Calculated properties

Crystal  Symmetry  System  Functional  Cohesive energy [eV per atom]  experimental value
cobalt phosphorus trisulfide (CoPS3)  C2/m  -  r2SCAN+rVV10  3.93  -
rock salt lithium bromide  Fm-3m  structure relaxed at the r²SCAN level  RPA  3.08  cohesive energy 149 kcal/mol
NaCl-type lanthanum monosulfide  -  -  r2SCAN+rVV10  6.12  cohesive energy 281.16 kcal/mol
CeNiC2  Amm2  -  r2SCAN  6.30  -